Relaxed structures from a DFT study of the reaction N-H* + Zr(MeCp)2Me(OMe) → N-Zr(MeCp)2(OMe)* + CH4 (first ligand exchange) on β-Si3N4(0001) with 6.0 NH2 and 6.0 NH per nm²

They can include metastable forms, forms that only their symmetry keeps from distorting, and reference structures, such as a clean host or a free molecule. Many lattices were held, and may come from another functional. Learned potentials proposed many of the starting structures, and made any amorphous part.

A slab (14 C, 65 H, 69 N, 1 O, 45 Si and 1 Zr atoms), relaxed in r2SCAN+rVV10 with the first 60 atoms held:
195
Lattice="13.1581 0 0 -6.5791 11.3953 0 0 0 30" pbc="T T F"
H 10.907 0.976 6
H 6.859 1.361 6
H 1.971 1.461 6
H 4.328 4.775 6
H 0.28 5.159 6
H 8.55 5.26 6
H -2.251 8.573 6
H 6.859 8.958 6
H 1.971 9.058 6
H 4.546 1.866 6.36
H -0.657 2.727 6.36
H 9.268 3.005 6.359
H -2.033 5.664 6.36
H 5.922 6.525 6.36
H 2.69 6.803 6.359
H 4.546 9.463 6.36
H -0.657 10.323 6.36
H -3.89 10.602 6.359
N 8.772 0 7.197
Si 10.487 0.212 7.197
Si 7.731 1.378 7.197
Si 1.52 2.207 7.197
N -0.203 2.392 7.197
N 4.609 2.426 7.197
N 8.752 2.779 7.197
N 2.193 3.798 7.197
Si 3.908 4.011 7.197
Si 1.152 5.177 7.197
Si 8.099 6.006 7.197
N -1.97 6.225 7.197
N 6.376 6.19 7.197
N 2.173 6.577 7.197
N -4.386 7.597 7.197
Si -2.672 7.809 7.197
Si 7.731 8.975 7.197
Si 1.52 9.804 7.197
N -0.203 9.989 7.197
N 4.609 10.023 7.197
N -4.406 10.375 7.197
N 4.386 0 8.649
N 10.985 1.02 8.649
N 1.97 1.372 8.649
N 6.782 1.406 8.649
Si 5.059 1.591 8.649
Si -1.152 2.42 8.649
Si 9.251 3.586 8.649
N -2.193 3.798 8.649
N 4.406 4.818 8.649
N 0.203 5.205 8.649
N 8.549 5.171 8.649
Si -1.52 5.39 8.649
Si 5.427 6.218 8.649
Si 2.672 7.384 8.649
N 4.386 7.597 8.649
N -2.173 8.617 8.649
N 1.97 8.969 8.649
N 6.782 9.003 8.649
Si 5.059 9.188 8.649
Si -1.152 10.017 8.649
Si -3.908 11.183 8.649
N 8.772 -0.001 10.132
Si 10.493 0.2 10.101
Si 7.737 1.39 10.102
Si 1.507 2.208 10.101
N -0.218 2.391 10.093
N 4.618 2.413 10.096
N 8.76 2.791 10.093
N 2.194 3.799 10.131
Si 3.915 3.999 10.103
Si 1.159 5.189 10.101
Si 8.085 6.007 10.1
N -1.962 6.213 10.094
N 6.36 6.19 10.094
N 2.181 6.591 10.095
N -4.386 7.598 10.131
Si -2.665 7.798 10.102
Si 7.738 8.987 10.101
Si 1.506 9.804 10.102
N -0.219 9.99 10.095
N 4.617 10.009 10.095
N -4.399 10.39 10.095
N 10.992 1.002 11.555
N 1.953 1.376 11.555
N 6.794 1.42 11.558
Si 5.074 1.59 11.559
Si -1.162 2.408 11.554
Si 9.248 3.601 11.552
N -2.192 3.798 11.645
N 4.412 4.8 11.558
N 0.215 5.217 11.552
N 8.536 5.174 11.55
Si -1.505 5.385 11.555
Si 5.418 6.205 11.557
Si 2.666 7.398 11.558
N -2.167 8.602 11.556
N 1.951 8.972 11.556
N 6.794 9.018 11.555
Si 5.074 9.183 11.557
Si -1.163 10.008 11.557
Si -3.912 11.198 11.557
N 4.386 0.002 11.651
N 4.385 7.595 11.653
N -0.158 2.42 12.936
N 4.561 2.454 12.943
N 8.759 2.721 12.933
N 6.433 6.225 12.931
N -2.017 6.251 12.936
N 2.169 6.521 12.942
N -0.157 10.019 12.939
N 4.564 10.05 12.939
N -4.407 10.322 12.94
Si 10.478 0.227 13.018
Si 7.725 1.364 13.018
Si 1.537 2.209 13.016
Si 3.898 4.03 13.026
Si 1.14 5.156 13.015
Si 8.127 6.006 13.014
Si -2.679 7.824 13.017
Si 7.724 8.958 13.017
Si 1.538 9.809 13.017
N 8.773 0.001 13.182
N 2.192 3.798 13.187
N -4.383 7.599 13.177
H 4.141 1.82 13.624
H 9.52 2.673 13.613
H -0.493 3.11 13.61
H -2.449 5.621 13.615
H 2.943 6.451 13.606
H 6.099 6.914 13.607
H 4.138 9.417 13.617
H -3.646 10.27 13.619
H -0.495 10.7 13.621
N 10.918 1.132 14.424
N 6.726 1.301 14.429
N 2.091 1.367 14.422
N 4.354 4.956 14.407
N 0.122 5.066 14.409
N 8.701 5.169 14.411
N -2.24 8.725 14.427
N 6.719 8.879 14.425
N 2.107 8.969 14.415
H 1.776 0.411 14.531
H 11.898 1.346 14.547
H 8.388 4.21 14.505
H 5.338 5.173 14.494
H 1.8 8.013 14.534
H 6.063 2.056 14.558
H -0.551 5.807 14.551
H -1.258 8.932 14.555
H 6.065 9.637 14.575
H 10.496 0.803 15.282
H 7.228 1.098 15.283
H 1.985 1.894 15.279
H 3.967 4.694 15.305
H 0.598 4.82 15.266
H 8.531 5.677 15.271
H -2.664 8.383 15.28
H 7.211 8.63 15.275
H 2.074 9.488 15.283
H 4.313 7.792 16.008
H 2.101 6.241 16.113
H 6.392 6.395 16.154
H 3.731 2.683 16.593
H 1.025 7.457 16.804
H 2.182 3.493 16.927
H 7.145 5.009 16.97
C 1.795 6.716 17.048
C 6.714 6.006 17.126
C 4.122 7.838 17.074
C 3.197 3.316 17.315
O 3.867 4.522 17.499
H 7.514 6.658 17.5
H 1.332 5.955 17.683
C 2.965 7.351 17.718
H 6.513 2.841 17.817
H 5.963 8.819 17.872
C 4.994 8.377 18.059
H 3.102 2.755 18.256
Zr 4.899 5.854 18.504
H 5.392 1.928 18.829
C 6.255 2.596 18.852
C 3.144 7.546 19.113
H 7.097 2.039 19.275
C 4.384 8.212 19.316
H 7.843 5.001 19.454
C 5.968 3.821 19.659
C 6.845 4.915 19.86
H 2.429 7.278 19.881
H 4.791 8.516 20.27
H 3.891 3.483 20.382
C 4.77 4.114 20.355
C 6.194 5.874 20.669
C 4.902 5.379 20.973
H 6.611 6.816 20.998
H 4.155 5.874 21.578

A slab (13 C, 61 H, 69 N, 1 O, 45 Si and 1 Zr atoms), relaxed in r2SCAN+rVV10 with the first 60 atoms held:
190
Lattice="13.1581 0 0 -6.5791 11.3953 0 0 0 30" pbc="T T F"
H 10.907 0.976 6
H 6.859 1.361 6
H 1.971 1.461 6
H 4.328 4.775 6
H 0.28 5.159 6
H 8.55 5.26 6
H -2.251 8.573 6
H 6.859 8.958 6
H 1.971 9.058 6
H 4.546 1.866 6.36
H -0.657 2.727 6.36
H 9.269 3.005 6.359
H -2.033 5.664 6.36
H 5.922 6.525 6.36
H 2.689 6.803 6.359
H 4.546 9.463 6.36
H -0.657 10.323 6.36
H -3.89 10.602 6.359
N 8.772 0 7.197
Si 10.487 0.212 7.197
Si 7.731 1.379 7.197
Si 1.52 2.207 7.197
N -0.203 2.392 7.197
N 4.609 2.426 7.197
N 8.752 2.779 7.197
N 2.193 3.798 7.197
Si 3.908 4.011 7.197
Si 1.152 5.177 7.197
Si 8.099 6.006 7.197
N -1.97 6.225 7.197
N 6.376 6.191 7.197
N 2.173 6.577 7.197
N -4.386 7.597 7.197
Si -2.672 7.809 7.197
Si 7.731 8.975 7.197
Si 1.52 9.804 7.197
N -0.203 9.989 7.197
N 4.609 10.023 7.197
N -4.406 10.375 7.197
N 4.386 0 8.649
N 10.985 1.02 8.649
N 1.97 1.372 8.649
N 6.783 1.406 8.649
Si 5.059 1.591 8.649
Si -1.152 2.42 8.649
Si 9.251 3.586 8.649
N -2.193 3.799 8.649
N 4.406 4.818 8.649
N 0.203 5.205 8.649
N 8.549 5.171 8.649
Si -1.52 5.389 8.649
Si 5.427 6.218 8.649
Si 2.672 7.384 8.649
N 4.386 7.597 8.649
N -2.173 8.617 8.649
N 1.97 8.969 8.649
N 6.782 9.003 8.649
Si 5.059 9.188 8.649
Si -1.152 10.017 8.649
Si -3.908 11.183 8.649
Si 10.49 0.199 10.097
Si 7.739 1.386 10.101
Si 1.506 2.21 10.1
N -0.217 2.395 10.092
N 4.616 2.414 10.094
N 8.762 2.789 10.093
N 2.192 3.801 10.131
Si 3.913 3.998 10.1
Si 1.158 5.193 10.103
Si 8.084 6.006 10.1
N -1.962 6.21 10.094
N 6.359 6.189 10.095
N 2.18 6.595 10.099
N -4.386 7.596 10.128
Si -2.664 7.796 10.097
Si 7.738 8.987 10.097
Si 1.507 9.798 10.116
N -0.218 9.987 10.094
N 4.612 10.006 10.093
N -4.4 10.389 10.091
N 2.193 11.391 10.128
N 10.995 1.002 11.545
N -2.166 8.599 11.546
N 6.79 9.017 11.547
Si -3.91 11.201 11.55
N 4.386 0.002 11.641
N 1.955 1.378 11.553
N 6.796 1.424 11.554
Si 5.079 1.588 11.555
Si -1.161 2.407 11.553
Si 9.247 3.598 11.554
N -2.192 3.797 11.648
N 4.41 4.797 11.557
N 0.217 5.225 11.561
N 8.528 5.17 11.553
Si -1.505 5.385 11.557
Si 5.412 6.204 11.554
Si 2.66 7.405 11.565
N 1.938 8.971 11.587
Si 5.07 9.181 11.553
Si -1.162 10.008 11.554
N 4.382 7.594 11.655
N -0.154 2.419 12.933
N 4.574 2.448 12.943
N 8.754 2.73 12.94
N -2.025 6.25 12.939
N 6.415 6.212 12.939
N -0.168 10.039 12.942
N 4.549 10.045 12.933
N -4.403 10.322 12.927
Si 10.47 0.229 13.002
Si 7.727 1.365 13.017
Si 1.539 2.206 13.017
Si 3.903 4.015 13.017
Si 1.147 5.156 13.022
Si 8.109 6 13.013
N 2.191 6.515 12.955
Si -2.7 7.821 12.997
Si 7.728 8.961 13
Si 1.527 9.811 13.076
N 8.771 0.006 13.154
N 2.197 3.795 13.185
N 8.759 7.589 13.163
H 4.164 1.814 13.63
H 9.516 2.669 13.618
H -0.499 3.087 13.623
H -2.474 5.617 13.605
H 2.98 6.403 13.596
H 6.098 6.919 13.604
H 4.107 9.424 13.611
H -3.636 10.251 13.6
H -0.499 10.751 13.595
N 10.914 1.119 14.409
N 6.754 1.274 14.445
N 2.102 1.369 14.421
N 4.341 4.927 14.425
N 0.134 5.084 14.42
N 8.677 5.177 14.423
H 1.908 8.003 14.36
N -2.272 8.767 14.366
N 6.72 8.904 14.394
H -1.295 9.022 14.414
H 1.805 0.408 14.535
H 8.381 4.218 14.55
H 5.325 5.141 14.535
H -0.576 5.799 14.511
N 1.986 9.012 14.53
H 6.045 9.651 14.49
H 11.898 1.305 14.552
H 6.116 2.033 14.641
H 10.471 0.724 15.23
H 4.531 7.832 15.2
H 7.291 0.995 15.261
H 2.015 1.892 15.283
H 3.951 4.557 15.283
H 0.615 4.912 15.293
H 8.597 5.709 15.28
H -2.623 8.451 15.26
H 7.179 8.693 15.27
H -0.423 7.717 15.902
H -0.859 10.396 15.899
C 4.281 8.077 16.221
H 5.267 10.056 16.534
Zr 2.118 9.413 16.596
C -0.21 8.403 16.709
C -0.425 9.808 16.697
O 2.463 11.355 16.659
H 9.142 2.006 16.819
H 2.994 6.367 16.825
C 4.672 9.237 16.922
C 3.463 7.309 17.077
C 9.515 1.1 17.315
H 10.614 1.144 17.3
H 6.689 1.056 17.565
C 0.397 8.07 17.932
C 0.018 10.335 17.932
H 0.693 7.078 18.242
C 4.128 9.18 18.235
C 3.389 7.983 18.324
C 6.455 0.356 18.371
H 9.193 1.123 18.363
H 5.423 0.552 18.683
C 0.555 9.268 18.682
H 4.831 11.069 18.975
H 7.101 0.583 19.222
H 2.859 7.642 19.202
C 4.362 10.156 19.343
H 0.983 9.352 19.673
H 3.434 10.436 19.852
H 5.027 9.725 20.099

A slab (13 C, 61 H, 69 N, 1 O, 45 Si and 1 Zr atoms), relaxed in r2SCAN+rVV10 with the first 60 atoms held:
190
Lattice="13.1581 0 0 -6.5791 11.3953 0 0 0 30" pbc="T T F"
H 10.907 0.976 6
H 6.859 1.361 6
H 1.971 1.461 6
H 4.328 4.775 6
H 0.28 5.159 6
H 8.55 5.26 6
H -2.251 8.573 6
H 6.859 8.958 6
H 1.971 9.058 6
H 4.546 1.866 6.36
H -0.657 2.727 6.36
H 9.269 3.005 6.359
H -2.033 5.664 6.36
H 5.922 6.525 6.36
H 2.689 6.803 6.359
H 4.546 9.463 6.36
H -0.657 10.323 6.36
H -3.89 10.602 6.359
N 8.772 0 7.197
Si 10.487 0.212 7.197
Si 7.731 1.379 7.197
Si 1.52 2.207 7.197
N -0.203 2.392 7.197
N 4.609 2.426 7.197
N 8.752 2.779 7.197
N 2.193 3.798 7.197
Si 3.908 4.011 7.197
Si 1.152 5.177 7.197
Si 8.099 6.006 7.197
N -1.97 6.225 7.197
N 6.376 6.191 7.197
N 2.173 6.577 7.197
N -4.386 7.597 7.197
Si -2.672 7.809 7.197
Si 7.731 8.975 7.197
Si 1.52 9.804 7.197
N -0.203 9.989 7.197
N 4.609 10.023 7.197
N -4.406 10.375 7.197
N 4.386 0 8.649
N 10.985 1.02 8.649
N 1.97 1.372 8.649
N 6.783 1.406 8.649
Si 5.059 1.591 8.649
Si -1.152 2.42 8.649
Si 9.251 3.586 8.649
N -2.193 3.799 8.649
N 4.406 4.818 8.649
N 0.203 5.205 8.649
N 8.549 5.171 8.649
Si -1.52 5.389 8.649
Si 5.427 6.218 8.649
Si 2.672 7.384 8.649
N 4.386 7.597 8.649
N -2.173 8.617 8.649
N 1.97 8.969 8.649
N 6.782 9.003 8.649
Si 5.059 9.188 8.649
Si -1.152 10.017 8.649
Si -3.908 11.183 8.649
Si 10.49 0.199 10.097
Si 7.739 1.386 10.102
Si 1.506 2.21 10.1
N -0.217 2.394 10.093
N 4.616 2.414 10.094
N 8.762 2.789 10.093
N 2.192 3.801 10.131
Si 3.913 3.998 10.1
Si 1.158 5.193 10.103
Si 8.084 6.006 10.1
N -1.962 6.21 10.095
N 6.359 6.19 10.095
N 2.18 6.595 10.099
N -4.386 7.596 10.128
Si -2.664 7.796 10.096
Si 7.738 8.987 10.097
Si 1.507 9.799 10.117
N -0.218 9.987 10.094
N 4.612 10.007 10.093
N -4.399 10.389 10.091
N 2.193 11.391 10.128
N 10.994 1.002 11.546
N -2.166 8.599 11.545
N 6.789 9.017 11.547
Si -3.91 11.2 11.55
N 4.387 0.002 11.642
N 1.955 1.378 11.553
N 6.796 1.424 11.555
Si 5.079 1.587 11.555
Si -1.161 2.406 11.554
Si 9.247 3.597 11.555
N -2.192 3.797 11.648
N 4.41 4.798 11.556
N 0.216 5.225 11.561
N 8.528 5.169 11.552
Si -1.506 5.384 11.557
Si 5.412 6.204 11.554
Si 2.661 7.404 11.565
N 1.938 8.97 11.587
Si 5.07 9.181 11.553
Si -1.162 10.007 11.554
N 4.382 7.594 11.654
N -0.154 2.417 12.934
N 4.575 2.449 12.943
N 8.753 2.73 12.941
N -2.027 6.249 12.939
N 6.413 6.211 12.939
N -0.167 10.037 12.943
N 4.551 10.045 12.933
N -4.403 10.322 12.926
Si 10.47 0.229 13.004
Si 7.726 1.364 13.018
Si 1.539 2.205 13.017
Si 3.903 4.016 13.017
Si 1.147 5.155 13.021
Si 8.108 6 13.012
N 2.191 6.514 12.955
Si -2.701 7.821 12.995
Si 7.727 8.961 13
Si 1.528 9.809 13.076
N 8.771 0.005 13.154
N 2.198 3.795 13.184
N 8.758 7.589 13.161
H 4.164 1.814 13.629
H 9.515 2.669 13.619
H -0.498 3.086 13.624
H -2.478 5.617 13.604
H 2.98 6.403 13.596
H 6.097 6.918 13.605
H 4.109 9.424 13.612
H -3.636 10.25 13.6
H -0.498 10.75 13.596
N 10.912 1.119 14.411
N 6.754 1.272 14.446
N 2.105 1.369 14.421
N 4.34 4.927 14.426
N 0.134 5.082 14.419
N 8.677 5.177 14.422
H 1.911 7.999 14.353
N -2.274 8.767 14.364
N 6.72 8.906 14.395
H -1.296 9.021 14.407
H 1.807 0.409 14.537
H 8.379 4.218 14.549
H 5.324 5.139 14.536
H -0.581 5.793 14.505
N 1.989 9.008 14.529
H 6.048 9.655 14.49
H 11.895 1.304 14.558
H 6.115 2.029 14.645
H 10.465 0.73 15.233
H 4.546 7.852 15.216
H 7.284 0.981 15.262
H 2.017 1.893 15.282
H 3.952 4.551 15.282
H 0.614 4.917 15.293
H 8.597 5.71 15.279
H -2.618 8.448 15.259
H 7.182 8.698 15.27
H -0.408 7.678 15.869
H -0.88 10.351 15.905
C 4.287 8.096 16.235
H 5.237 10.093 16.543
Zr 2.102 9.398 16.597
C -0.209 8.355 16.687
C -0.444 9.756 16.697
O 2.41 11.346 16.668
H 9.092 1.999 16.789
H 3.031 6.364 16.842
C 4.655 9.266 16.933
C 3.48 7.317 17.091
C 9.452 1.102 17.312
H 10.552 1.145 17.319
H 6.647 0.994 17.602
C 0.395 8.011 17.91
C -0.015 10.27 17.941
H 0.702 7.018 18.207
C 4.106 9.205 18.244
C 3.391 7.994 18.336
C 6.405 0.285 18.397
H 9.108 1.147 18.352
H 5.368 0.471 18.696
C 0.532 9.2 18.678
H 4.742 11.122 18.977
H 2.866 7.647 19.214
H 7.04 0.505 19.258
C 4.31 10.191 19.349
H 0.953 9.274 19.673
H 3.374 10.437 19.86
H 4.994 9.788 20.103

A slab (13 C, 61 H, 69 N, 1 O, 45 Si and 1 Zr atoms), relaxed in r2SCAN+rVV10 with the first 60 atoms held:
190
Lattice="13.1581 0 0 -6.5791 11.3953 0 0 0 30" pbc="T T F"
H 10.907 0.976 6
H 6.859 1.361 6
H 1.971 1.461 6
H 4.328 4.775 6
H 0.28 5.159 6
H 8.55 5.26 6
H -2.251 8.573 6
H 6.859 8.958 6
H 1.971 9.058 6
H 4.546 1.866 6.36
H -0.657 2.727 6.36
H 9.269 3.005 6.359
H -2.033 5.664 6.36
H 5.922 6.525 6.36
H 2.689 6.803 6.359
H 4.546 9.463 6.36
H -0.657 10.323 6.36
H -3.89 10.602 6.359
N 8.772 0 7.197
Si 10.487 0.212 7.197
Si 7.731 1.379 7.197
Si 1.52 2.207 7.197
N -0.203 2.392 7.197
N 4.609 2.426 7.197
N 8.752 2.779 7.197
N 2.193 3.798 7.197
Si 3.908 4.011 7.197
Si 1.152 5.177 7.197
Si 8.099 6.006 7.197
N -1.97 6.225 7.197
N 6.376 6.191 7.197
N 2.173 6.577 7.197
N -4.386 7.597 7.197
Si -2.672 7.809 7.197
Si 7.731 8.975 7.197
Si 1.52 9.804 7.197
N -0.203 9.989 7.197
N 4.609 10.023 7.197
N -4.406 10.375 7.197
N 4.386 0 8.649
N 10.985 1.02 8.649
N 1.97 1.372 8.649
N 6.783 1.406 8.649
Si 5.059 1.591 8.649
Si -1.152 2.42 8.649
Si 9.251 3.586 8.649
N -2.193 3.799 8.649
N 4.406 4.818 8.649
N 0.203 5.205 8.649
N 8.549 5.171 8.649
Si -1.52 5.389 8.649
Si 5.427 6.218 8.649
Si 2.672 7.384 8.649
N 4.386 7.597 8.649
N -2.173 8.617 8.649
N 1.97 8.969 8.649
N 6.782 9.003 8.649
Si 5.059 9.188 8.649
Si -1.152 10.017 8.649
Si -3.908 11.183 8.649
Si 10.491 0.199 10.099
Si 7.739 1.385 10.099
Si 1.506 2.209 10.1
N -0.219 2.392 10.095
N 4.615 2.414 10.093
N 8.763 2.787 10.091
N 2.191 3.8 10.129
Si 3.912 3.999 10.1
Si 1.159 5.191 10.102
Si 8.084 6.006 10.099
N -1.962 6.209 10.096
N 6.358 6.19 10.095
N 2.18 6.595 10.1
N -4.386 7.596 10.125
Si -2.664 7.796 10.096
Si 7.738 8.987 10.095
Si 1.508 9.799 10.117
N -0.216 9.987 10.094
N 4.613 10.007 10.095
N -4.399 10.388 10.09
N 2.194 11.391 10.129
N 6.793 1.418 11.547
N 8.532 5.168 11.548
N -2.162 8.6 11.543
N 6.788 9.013 11.543
Si -3.909 11.197 11.549
N 4.388 0.001 11.645
N 10.989 1.002 11.551
N 1.957 1.376 11.551
Si 5.077 1.588 11.553
Si -1.163 2.405 11.557
Si 9.244 3.595 11.553
N 4.405 4.804 11.555
N 0.215 5.217 11.557
Si -1.505 5.384 11.56
Si 5.412 6.207 11.556
Si 2.659 7.402 11.568
N 1.943 8.972 11.587
Si 5.07 9.186 11.559
Si -1.157 10.008 11.555
N 10.964 3.796 11.655
N 4.381 7.598 11.662
N -0.156 2.404 12.939
N 4.571 2.455 12.937
N 8.735 2.731 12.936
N 6.417 6.204 12.939
N -2.007 6.256 12.947
N -0.166 10.027 12.949
N 4.558 10.057 12.947
N -4.409 10.319 12.923
Si 10.46 0.238 13.012
Si 7.714 1.361 13.014
Si 1.54 2.199 13.016
Si 3.898 4.021 13.015
Si 1.141 5.148 13.019
Si 8.112 5.994 13.008
N 2.173 6.513 12.953
Si -2.693 7.823 12.992
Si 7.736 8.948 12.989
N 8.77 7.579 13.146
Si 1.533 9.802 13.081
N 8.764 0.002 13.162
N 2.194 3.79 13.183
H 4.165 1.82 13.625
H 9.494 2.679 13.617
H -0.492 3.09 13.617
H -2.457 5.625 13.613
H 2.948 6.43 13.614
H 6.105 6.912 13.606
H 4.118 9.423 13.615
H -3.644 10.245 13.598
H -0.481 10.767 13.582
N 10.864 1.163 14.413
N 6.725 1.253 14.418
N 2.108 1.364 14.421
N 4.335 4.931 14.427
N 0.132 5.047 14.416
N 8.685 5.176 14.42
H 1.781 7.992 14.364
N -2.308 8.794 14.359
N 6.736 8.861 14.382
H -1.358 9.134 14.414
H 1.804 0.406 14.539
H 5.323 5.128 14.538
N 1.983 8.985 14.534
H 6.065 9.606 14.483
H 11.828 1.384 14.614
H 6.081 1.996 14.642
H 8.377 4.224 14.564
H -0.566 5.761 14.568
H 7.191 0.852 15.224
H 10.324 0.935 15.238
H 2.02 1.889 15.282
H 3.938 4.559 15.281
H 0.597 4.777 15.27
H 8.625 5.722 15.271
H -2.658 8.476 15.252
H 7.205 8.674 15.259
H -0.479 7.839 15.555
H 4.627 7.78 15.555
H 4.846 10.479 15.643
H -1.151 10.724 15.963
C 4.468 8.411 16.419
C -0.101 8.06 16.54
C 4.597 9.82 16.462
Zr 2.127 9.329 16.611
O 1.732 11.265 16.697
H 1.224 6.304 16.91
C -1.271 10.365 16.987
H -2.326 10.098 17.113
H 7.459 1.66 17.248
C 0.816 7.247 17.251
C -0.376 9.213 17.311
C 8.284 0.991 17.529
H 9.219 1.565 17.452
C 4.059 7.985 17.701
H -1.062 11.203 17.657
C 4.28 10.247 17.771
H 3.877 6.96 17.999
H 4.282 11.272 18.121
C 1.092 7.881 18.481
C 0.384 9.099 18.507
H 8.145 0.712 18.583
C 3.955 9.12 18.552
H 1.738 7.505 19.259
H 0.396 9.831 19.306
C 3.671 9.125 20.02
H 2.797 9.729 20.281
H 3.502 8.114 20.397
H 4.523 9.536 20.571

A slab (13 C, 61 H, 69 N, 1 O, 45 Si and 1 Zr atoms), relaxed in r2SCAN+rVV10 with the first 60 atoms held:
190
Lattice="13.1581 0 0 -6.5791 11.3953 0 0 0 30" pbc="T T F"
H 10.907 0.976 6
H 6.859 1.361 6
H 1.971 1.461 6
H 4.328 4.775 6
H 0.28 5.159 6
H 8.55 5.26 6
H -2.251 8.573 6
H 6.859 8.958 6
H 1.971 9.058 6
H 4.546 1.866 6.36
H -0.657 2.727 6.36
H 9.268 3.005 6.359
H -2.033 5.664 6.36
H 5.922 6.525 6.36
H 2.69 6.803 6.359
H 4.546 9.463 6.36
H -0.657 10.323 6.36
H -3.89 10.602 6.359
N 8.772 0 7.197
Si 10.487 0.212 7.197
Si 7.731 1.378 7.197
Si 1.52 2.207 7.197
N -0.203 2.392 7.197
N 4.609 2.426 7.197
N 8.752 2.779 7.197
N 2.193 3.798 7.197
Si 3.908 4.011 7.197
Si 1.152 5.177 7.197
Si 8.099 6.006 7.197
N -1.97 6.225 7.197
N 6.376 6.19 7.197
N 2.173 6.577 7.197
N -4.386 7.597 7.197
Si -2.672 7.809 7.197
Si 7.731 8.975 7.197
Si 1.52 9.804 7.197
N -0.203 9.989 7.197
N 4.609 10.023 7.197
N -4.406 10.375 7.197
N 4.386 0 8.649
N 10.985 1.02 8.649
N 1.97 1.372 8.649
N 6.782 1.406 8.649
Si 5.059 1.591 8.649
Si -1.152 2.42 8.649
Si 9.251 3.586 8.649
N -2.193 3.798 8.649
N 4.406 4.818 8.649
N 0.203 5.205 8.649
N 8.549 5.171 8.649
Si -1.52 5.39 8.649
Si 5.427 6.218 8.649
Si 2.672 7.384 8.649
N 4.386 7.597 8.649
N -2.173 8.617 8.649
N 1.97 8.969 8.649
N 6.782 9.003 8.649
Si 5.059 9.188 8.649
Si -1.152 10.017 8.649
Si -3.908 11.183 8.649
Si 10.49 0.199 10.098
Si 7.739 1.386 10.102
Si 1.506 2.21 10.1
N -0.217 2.394 10.093
N 4.616 2.413 10.095
N 8.762 2.789 10.093
N 2.191 3.801 10.132
Si 3.912 3.998 10.101
Si 1.158 5.193 10.103
Si 8.084 6.006 10.101
N -1.962 6.21 10.095
N 6.358 6.19 10.095
N 2.18 6.595 10.1
N -4.386 7.596 10.128
Si -2.664 7.797 10.097
Si 7.738 8.987 10.097
Si 1.507 9.799 10.117
N -0.218 9.987 10.094
N 4.612 10.007 10.093
N -4.4 10.39 10.092
N 2.193 11.391 10.128
N 10.994 1.001 11.546
N -2.166 8.599 11.546
N 6.789 9.017 11.547
N 4.386 0.002 11.642
N 1.955 1.378 11.553
N 6.795 1.425 11.555
Si 5.078 1.588 11.555
Si -1.161 2.406 11.554
Si 9.247 3.598 11.555
N -2.192 3.797 11.648
N 4.409 4.798 11.557
N 0.216 5.225 11.561
N 8.528 5.17 11.553
Si -1.506 5.385 11.557
Si 5.412 6.204 11.554
Si 2.66 7.405 11.566
N 1.938 8.971 11.588
Si 5.07 9.181 11.553
Si -1.162 10.008 11.554
Si -3.91 11.2 11.551
N 4.382 7.594 11.655
N -0.154 2.418 12.934
N 4.574 2.449 12.944
N 8.753 2.731 12.941
N -2.027 6.249 12.94
N 6.413 6.211 12.939
N -0.168 10.038 12.943
N 4.55 10.045 12.933
N -4.403 10.321 12.927
Si 10.47 0.229 13.004
Si 7.726 1.366 13.017
Si 1.539 2.206 13.017
Si 3.902 4.016 13.017
Si 1.147 5.157 13.022
Si 8.108 6 13.013
N 2.19 6.516 12.956
Si -2.701 7.82 12.996
Si 7.727 8.961 13
Si 1.527 9.812 13.076
N 8.771 0.007 13.153
N 2.197 3.796 13.185
N 8.758 7.589 13.161
H 4.161 1.815 13.629
H 9.516 2.669 13.618
H -0.499 3.088 13.623
H -2.478 5.616 13.604
H 2.979 6.404 13.597
H 6.097 6.918 13.605
H 4.109 9.424 13.612
H -3.636 10.248 13.6
H -0.498 10.753 13.594
N 10.914 1.118 14.412
N 6.753 1.274 14.445
N 2.103 1.369 14.421
N 4.34 4.928 14.426
N 0.134 5.084 14.42
N 8.675 5.177 14.424
H 1.914 8.007 14.366
N -2.273 8.766 14.364
N 6.719 8.903 14.395
H -1.296 9.021 14.407
H 1.806 0.409 14.535
H 5.325 5.138 14.537
H -0.579 5.796 14.51
N 1.99 9.017 14.533
H 6.046 9.653 14.488
H 11.897 1.304 14.556
H 6.114 2.032 14.641
H 8.379 4.218 14.55
H 10.468 0.73 15.235
H 4.537 7.851 15.23
H 7.286 0.988 15.26
H 2.014 1.892 15.283
H 3.95 4.554 15.283
H 0.615 4.914 15.293
H 8.594 5.71 15.28
H -2.617 8.445 15.259
H 7.181 8.699 15.27
H -0.401 7.709 15.882
H -0.881 10.382 15.886
C 4.281 8.113 16.245
H 5.242 10.111 16.52
Zr 2.103 9.435 16.597
C -0.207 8.396 16.693
C -0.446 9.797 16.685
O 2.411 11.384 16.653
H 9.056 2.038 16.77
H 3.018 6.397 16.883
C 4.658 9.292 16.924
C 3.473 7.352 17.116
C 9.427 1.149 17.299
H 10.525 1.21 17.315
H 6.616 1.049 17.564
C 0.394 8.07 17.921
C -0.025 10.327 17.925
H 0.704 7.082 18.232
C 4.113 9.255 18.237
H 9.073 1.191 18.337
C 3.388 8.05 18.349
C 6.383 0.345 18.366
H 5.345 0.522 18.664
C 0.527 9.268 18.676
H 4.81 11.16 18.939
H 7.015 0.579 19.226
H 2.861 7.718 19.232
C 4.323 10.262 19.321
H 0.942 9.356 19.672
H 3.382 10.565 19.793
H 4.961 9.851 20.111
